Simulation summary

Formula; Case; Theory; Remark; C_Q(¹⁷O) [MHz]; Quadrupolar asymmetry parameter η_Q
amorphous InGaZnO4 (a-InGaZnO4); "O atom (of a hydroxyl; neighbours Ga at 1.86 Å (which has 5 O), In at 2.14 Å (5 O); H at 0.982 Å; 0.98 Å from the defect) at interstitial H (charge -1; as a hydroxyl; nearest metals Ga at 2.3 Å, In at 2.8 Å, In at 2.9 Å, In at 3.2 Å and In at 3.3 Å)"; LAK on r2SCAN geometries; "such values missed their lab check; a learned potential made the glass; it may ionize in a larger cell; metals trap two of the electrons, and in HSE06 such forms are almost never as stable as charge +1"; 6.33; 0.84